First-principles data

## vacancy of Sn beside an adatom of H in free-standing monolayer 1T-SnS2
rev-vdW-DF2 results
remark: not checked against measurements
binding energy E<sub>b</sub> for neutral defects (positive = bound): 1.31 eV

## 2O_Se (adjacent sites, opposite Se planes) in freestanding 1L 2H-MoSe<sub>2</sub>
r2SCAN+rVV10 results
remark: not checked against measurements
binding energy E<sub>b</sub> for neutral defects (positive = bound): 0.20 eV

## Si on W's site beside a vacancy of S in free-standing monolayer 2H-WS2
rev-vdW-DF2 results
remark: not checked against measurements
binding energy E<sub>b</sub> for neutral defects (positive = bound): 1.55 eV